According to r2SCAN+rVV10, the reaction Hf(OtBu)4 → C16H35HfO4* + H* (by C-H scission; Hf(OtBu)4 = tetrakis(tert-butoxo)hafnium) at a full inhibitor layer of (dimethylamino)trimethylsilane (bound by SiMe3(NMe2) → SiC5H14N* + ½ H2; 1.9 per nm²), less one molecule per cell, on Ru (0001), bare (1.57 nm² cell) (remark: not checked against measurements; the inhibitors move aside, over an unknown barrier) has an energy of the adsorbed products relative to the separated reactants of -1.45 eV.
According to RPBE//rev-vdW-DF2, the reaction MoO2I2* + Si* → MoO2I* + SiI* on Mo(321) (remark: this method puts whole depositions too far uphill) has a reaction energy at infinite separation of the adsorbed species of 1.68 eV.